DFT results

DFT-r2SCAN gives the neutral V_Si defect (next to 5 Si, 3 Ta and 2 W) in TaW2Si6 [C2/m, No. 12] (27-atom supercell, referenced to the pure elements) a ΔE_f of 2.86 eV. DFT-r2SCAN gives the neutral Li_i defect in GaAlP2 [R3m, No. 160] (32-atom supercell, referenced to the pure elements) a ΔE_f of 0.58 eV. SevenNet-l3i5 (machine-learned potential) predicts that a neutral O vacancy in BaSrO2 [C2/m] (under -3.6% of biaxial strain in the (11-20) plane ({110} on the underlying cubic axes), 36-atom cell, from the pure elements) has a ΔE_f of 5.36 eV. rVV10 predicts that the neutral V_O defect (4-fold site) in AlGaO3 [P-1, No. 2] (30-atom supercell, referenced to the pure elements) (remark: doubtful: it includes the strain energy of another functional's geometry) has a ΔE_f of 4.67 eV. DFT-PBEsol gives the neutral V_Al defect in GaAlN2 [P3m1, No. 156] (+0.5% biaxial (0001) strain, 36-atom supercell, elemental reference states) a ΔE_f of 9.37 eV. SevenNet-0 (machine-learned potential) predicts that the neutral S_i defect in NaLi3S2 [Fd-3m, No. 227] (24-atom supercell, referenced to the pure elements) has a ΔE_f of 1.72 eV. PET-OMAD-S (machine-learned potential) gives a neutral Ti vacancy in TiW [P21/m] (32-atom cell, Ti-rich) a ΔE_f of 2.78 eV. DFT-PBE predicts that a neutral Y vacancy in YAlO3 [R32] (40-atom cell, from the pure elements) has a ΔE_f of 10.48 eV. DFT (LDA) gives a neutral Li-on-In antisite in LiIn [Pm-3m] (32-atom cell, Li-rich) (remark: doubtful: it includes the strain energy of another functional's geometry) a ΔE_f of -0.52 eV. MACE-MPA-0 (machine-learned potential) predicts that the neutral V_O defect in TiO2-II (24-atom cell, O-rich growth conditions) has a ΔE_f of 4.93 eV. PW91 gives the neutral V_Al defect in BaLaAl2Si2 [P6/mmm, No. 191] (36-atom supercell, referenced to the pure elements) (remark: doubtful: it includes the strain energy of another functional's geometry) a ΔE_f of 1.53 eV. DFT-PBEsol gives the neutral As_Si defect in Cs2SiAs2 [Ibam, No. 72] (30-atom supercell, referenced to the pure elements) a ΔE_f of 1.15 eV. DFT-PBE gives a neutral Si vacancy (next to 2 C) in Si3C [P-4m2] (32-atom cell, Si-rich) a ΔE_f of 0.83 eV. rev-vdW-DF2 predicts that the neutral V_Se defect (next to 3 Ti) in TiSnS2Se2 [P3m1, No. 156] (24-atom supercell, referenced to the pure elements) has a ΔE_f of 2.14 eV. DFT-PBE predicts that the neutral V_O defect (site 7 of 8) in Ge2SnSiO8 [P1, No. 1] (36-atom supercell, referenced to the pure elements) (remark: doubtful: it includes the strain energy of another functional's geometry) has a ΔE_f of 3.26 eV. PET-OMat-S (machine-learned potential) gives a neutral P-on-Sb antisite in In3NPSb [P3m1] (24-atom cell, from the pure elements) a ΔE_f of -0.52 eV. DFT-PBEsol predicts that the neutral H_i defect in TaNb3N4 [P-6m2, No. 187] (24-atom supercell, referenced to the pure elements) has a ΔE_f of 0.77 eV. DFT-PBEsol predicts that the neutral V_P defect in zinc-blende GaP (32-atom cell, Ga-rich growth conditions) has a ΔE_f of 2.75 eV. SevenNet-l3i5 (machine-learned potential) predicts that the neutral Se_Bi defect in SnBiSbSe4 [R3m, No. 160] (28-atom supercell, referenced to the pure elements) (remark: doubtful: it includes the strain energy of another functional's geometry) has a ΔE_f of 1.17 eV. MACE-MPA-0 (machine-learned potential) gives the neutral V_Ag defect (site 2 of 2) in 4H-Ag [P63/mmc, No. 194] (36-atom supercell, referenced to the pure elements) a ΔE_f of 0.77 eV. DFT-PBEsol gives the neutral Mg_Zn defect in MgZnO2 [P3m1, No. 156] (36-atom supercell, referenced to the pure elements) a ΔE_f of -2.43 eV. DFT-PBE gives the neutral As_In defect in InGaNAs [R3m, No. 160] (28-atom supercell, referenced to the pure elements) a ΔE_f of 2.05 eV. DFT-r2SCAN predicts that a neutral Si-on-Ge antisite (site 3 of 3) in GeSi3 [P3m1] (48-atom cell, Si-rich) (remark: doubtful: it includes the strain energy of another functional's geometry) has a ΔE_f of 0.08 eV. MACE-MPA-0 (machine-learned potential) gives the neutral V_Na defect in α-NaFeO2-type NaInO2 [R-3m, No. 166] ((0001) biaxial strain ε = +2.4% (indexed on the ordered crystal's axes), 28 atoms per cell, elemental reference states) a ΔE_f of 3.09 eV.